At the G0W0@ωB97X-D3(BJ)//ωB97X-D3(BJ) level, gaseous WF2Cl (name: chlorodifluorotungsten) (remark: not checked against measurements) shows an ionization energy of occupied level 13, counted from the highest, degenerate levels grouped of 36.4 eV.